DFT results

We ran PBEsol ΔSCF on r2SCAN+rVV10 geometries on an O atom (bonded to C, and to Hf of the surface) of intact adsorbed COS on OH-terminated m-HfO2(-111) (terminal OH: 2.3 nm⁻², bridging OH: 2.3 nm⁻²) (coverage 0.76 per nm²) (remark: its lab check passed, but had no case like this; at best metastable, as a reacted form is lower) and found that its O 1s binding energy (referenced to the vacuum level of the adsorbate-free surface, calibrated to one measured line) is 537.02 eV and its ΔE_B(O 1s) relative to the substrate line is 1.67 eV.
We ran r2SCAN+rVV10 on the reaction MeOH → OMe* + H* (dissociative adsorption) on bare (001) surface of monoclinic WO3 (1.08 nm² cell) and found that its ΔZPE_ads before reaction is 0.09 eV and its zero-point correction to ΔE_rxn, from the separated reactants to the product is 0.05 eV.
When an O atom (bonded to Mo, and to In of the surface) of intact adsorbed MoO2Cl2 on clean bixbyite In2O3(111) surface (coverage 0.56 per nm²) is calculated with r2SCAN on r2SCAN+rVV10 geometries (remark: at best metastable, as a reacted form is lower; less sure, as electrons probably drifted into a level that the hole pulls down), the q_Bader(O) with the core hole (hole charge included) is -0.62 e and the adsorbate's uptake of Bader electrons in response to core ionisation (overstates the charge transfer) is 0.34.
We ran r2SCAN on a Zn atom (bonded to 4 O; 3.46 Å from the defect) at interstitial H (charge -1; as H on metal; nearest metals Ga at 1.8 Å, In at 1.9 Å, Ga at 2.6 Å, In at 2.8 Å and Zn at 3.5 Å) in a-InGaZnO4 (cooling rate 3 K/ps) (remark: such values missed their lab check; a learned potential made the glass; usually not the lowest form at this charge; includes a lasting rearrangement of the glass) and found that its ⁶⁷Zn NQCC (C_Q) is -17.2 MHz and its quadrupolar asymmetry parameter η_Q is 0.74.